Formula & Space group & Case & Method & Remark & Result \\
\hline
Y2TiIn2 & Immm & on the lattice of Y2ScIn2 & LDA (VWN) & - & DOS near E$_F$ (about ±0.2 eV) 1.228 states/eV per atom; electron spin polarization in an energy window around E$_F$ 16.11 %; largest atomic spin magnetic moment 0.886 Bohr magnetons \\
MgCu$_2$Ga$_2$S$_5$ & Cm, No. 8 & - & HSE06 & - & V/N 20 Å3/atom \\
HgZn$_4$S$_4$Te & R3m, No. 160 & - & r2SCAN & - & V/N 23 Å3/atom \\
Ru$_5$Pt & P$\bar{6}$2m, No. 189 & - & r2SCAN+SOC & - & E$_{form}$ 0.0 eV/atom \\
Ge$_5$Si & P3m1, No. 156 & +0.8% uniaxial strain along [0001] & PBEsol & - & V/N 22 Å3/atom \\
Na$_2$PbI$_4$ & Cmmm, No. 65 & +2.4% biaxial strain in the (001) plane, other dimensions held & HSE06 & - & computed min. direct gap 3.841 eV \\
YGaP$_2$ & P$\bar{4}$m2, No. 115 & - & r2SCAN & - & reciprocal of the direction-averaged inverse hole effective mass 0.703 m_e \\
ZnPt2Si2 & C2/m & - & r2SCAN & - & density 10.59 g/cm^3; average nearest-neighbor distance ⟨d$_{NN}$⟩ 2.459 angstrom; a-axis length 5.480 angstrom; unit cell dimension b 6.836 angstrom; c lattice constant 4.506 angstrom; β (conventional cell) 108.0 ° \\
CoZn$_3$ & I4/mmm, No. 139 & on the lattice of CoPt3 & r2SCAN & - & magnetization M 0.4 μB/atom \\
BaFeRhP$_2$ & I$\bar{4}$m2, No. 119 & +1% uniaxial strain along [001], other dimensions held & HSE06 & without LO-TO splitting & highest Γ-point phonon frequency 410 cm⁻¹ \\
InAl$_5$P$_6$ & C222, No. 21 & - & LDA & - & reciprocal of the direction-averaged inverse hole effective mass 0.357 m_e \\
EuOH & R$\bar{3}$m, No. 166 & -1.5% biaxial strain in the (0001) plane & r2SCANh & - & largest atomic spin magnetic moment 6.019 Bohr magnetons; energy difference ΔE with respect to the unstrained lattice 4.888 meV per atom; average of the two in-plane principal stresses (tension taken as positive) -3.949 GPa \\
Ga$_5$P$_2$As$_2$Sb & Imm2, No. 44 & - & HSE06 & - & computed min. direct gap 1.243 eV \\
SrLu$_2$S$_2$H$_4$ & I4/mmm, No. 139 & +1% uniaxial strain along [100], other dimensions held & HLE17 & - & computed min. direct gap 2.974 eV \\
MgCdSSe & Pmm2, No. 25 & at 0.5 GPa & r2SCAN & - & V/N 25 Å3/atom \\
Cs$_2$Y$_2$MgCdSe$_6$ & Amm2, No. 38 & - & PET-MAD-S 1.6 (machine-learned potential) & without LO-TO splitting & highest Γ-point phonon frequency 335 cm⁻¹ \\
NaCrTiS$_4$ & Cm, No. 8 & at 10 GPa & HSE06 & - & magnetization M 0.4 μB/atom \\
GaAl$_5$Sb$_5$As & Cm, No. 8 & - & HSE06 & - & computed min. direct gap 1.500 eV; reciprocal of the direction-averaged inverse hole effective mass 0.185 m_e \\
AgCu$_3$ & Pmmm, No. 47 & - & r2SCAN & - & isotropic aggregate V$_S$ 1.977 km s⁻¹; Debye temperature Θ$_D$ from the average sound velocity 282.5 K \\
MgZnS$_2$ & P3m1, No. 156 & at 2 GPa & B3LYP & - & computed band gap 4.1 eV \\
HfTiW$_6$ & Cmmm, No. 65 & - & MACE-MPA-0 (machine-learned potential) & - & bulk modulus B 266 GPa \\
MgZrPdGa & F-43m & - & r2SCAN & - & density 6.876 g/cm^3; average nearest-neighbor distance ⟨d$_{NN}$⟩ 2.839 angstrom; a-axis length 6.556 angstrom; average of the 8 shortest interatomic distances from the Ga site 2.839 angstrom \\
BiO$_2$ & C2/c, No. 15 & - & LDA & without LO-TO splitting & highest Γ-point phonon frequency 633 cm⁻¹ \\
Ba$_2$SrZr$_3$O$_9$ & P6$_3$/mmc, No. 194 & - & rigid-ion Morse (force field) & - & V/N 15 Å3/atom \\